First-principles data

Pb<sub>2</sub>GeSiO<sub>8</sub> (space group C2/m) by PBE → mass density 7.644 g/cm^3, average nearest-neighbour interatomic distance 1.896 Å, a-axis length 9.411 Å, lattice constant b 6.240 Å, unit-cell edge length c 4.759 Å, β (conventional cell) 91.35 deg
moissanite-6H (SiC) by HSE06@PBE → calculated bandgap 2.93 eV [lab value: band gap = 3.0 eV (6H, 300 K)]
cubic BP, [111] axis strained uniaxially by -4.5% by HSE06@PBE → calculated bandgap 1.41 eV [lab value: unstrained BP (zincblende, F-43m): band gap = 2.1 eV (300 K)]
LaIrGe3 (space group I4mm) by MACE-MPA-0 (machine-learned potential) → mean atomic volume 20.3 Å³ per atom